Simulation summary

formula  symmetry  case  method  remark  result  measured
Au6Sn2Bi  C2/c  (001) surface, 7.0 Å film  vdW-DF2  -  average DOS within approximately ±0.2 eV of the Fermi level 0.375 states/eV per atom  -
Rh5Pd  P4/mmm  (110) surface, 7.6 Å film  vdW-DF  -  average DOS within approximately ±0.2 eV of the Fermi level 1.899 states/eV per atom  -
orthorhombic KTl₂Br₃  Immm  -  PBEsol  doubtful  average electron effective mass 0.53 mₑ  -
fluorite ceria  -  -  EV93  -  calculated largest energy gap near the Fermi level 2.009 eV; calculated HOMO-LUMO energy gap ΔE_HL 2.009 eV  band gap 3.2 eV (approximate value)
trigonal TiPt₂S₂Se₄  P3̄m1  neutral titanium vacancy, 36-atom cell, from the pure elements  rVV10  -  formation enthalpy 5.88 eV  -
trigonal RaCd₂P₂  P3̄m1  (112̄0) slab, 8.8 Å film  N12-SX  -  conduction band minimum below the vacuum level 2.57 eV  -
monoclinic In₆AlP₃As₄  Cm  neutral phosphorus vacancy (site 2 of 3), 42-atom cell, from the pure elements  r2SCAN  -  formation enthalpy 0.32 eV  -
Pd2AuZn  Fm-3m  (110) surface, 11.0 Å film  PBEsol  -  surface formation energy 1.39 J/m^2  -
MgGdAg  P-62m  (10-10) surface, 13.2 Å film  PBEsol  not the ground state  net magnetic moment μ 2.50 μB/atom  -
HfMoAs  P31m  Ga substituting for As (9-fold site), 1 in 9  PBEsol  -  energy of substitution 1.30 eV  -
B2 PtAl  -  -  rVV10  -  average DOS within approximately ±0.4 eV of the Fermi level 0.354 states/eV per atom  -
trigonal NbW₃Se₅Te₃  P3m1  neutral selenium vacancy (site 1 of 5), 36-atom cell, from the pure elements  HSE06  doubtful: it includes the strain energy of another functional's geometry  formation enthalpy 3.46 eV  -
orthorhombic FePtCu  Imm2  (100) slab, 5.4 Å film  PBEsol  -  mean nearest-neighbour (NN) spacing 2.498 angstrom; slab thickness between the outermost nuclei 3.904 angstrom; min. internuclear distance 2.454 angstrom  -
tetragonal MgLa₂Cu₃Zn₄  P4̄m2  neutral lanthanum antisite on the magnesium site, 40-atom cell, from the pure elements  HSE06  doubtful: it includes the strain energy of another functional's geometry  formation enthalpy 0.34 eV  -
Cd2SnS2Se  P3m1  (11-20) surface, 9.9 Å film  r²SCAN+D3(BJ)  -  valence band maximum below the vacuum level 4.69 eV  -
cubic TbPtSb  F4̄3m  -  HISS  -  net magnetic moment μ 2.00 μB/atom  -